rhombohedral potassium lanthanum oxide (KLaO2) (R-3m); r2SCANh; computed band gap Eg: 5.03 eV
rhombohedral magnesium cobalt fluoride (MgCoF6) (R-3), start: HSE06; DFT (HSE06); HSE06 band gap before the G0W0 quasiparticle correction: 3.03 eV
cubic ZrPtSn intermetallic (F-43m); HSEsol; total (electronic + ionic) dielectric constant: 18.4
orthorhombic Sr2Ge (Pnma); DFT (r2SCAN); D_calc: 4.07 g/cm³; E_hull (compound itself excluded from the hull): -59 meV per atom; energy of cohesion: 3.14 eV/atom
trigonal magnesium indium selenide (Mg2In2Se5) (P-3m1); hybrid DFT (HSE06); computed band gap Eg: 1.45 eV
PbHo2O2 (I4/mmm); hybrid DFT (HSE06); E_form: -2.71 eV/atom
cubic Y12Ni6Pb intermetallic (Im-3), (110) face; DFT (r2SCAN); γ_surf: 1.14 J/m2
CdSiP2 (I-42d); r2SCAN+rVV10; D_calc: 3.99 g/cm³; E_hull (compound itself excluded from the hull): -121 meV per atom; energy of cohesion: 3.59 eV/atom; vs measured: density = 4 g/cm³ (chalcopyrite)